| compound | case | functional | remark | vacuum work function [eV] |
|---|---|---|---|---|
| SnHgSe2 | ultrathin sheet | PBE | doubtful | 4.52 |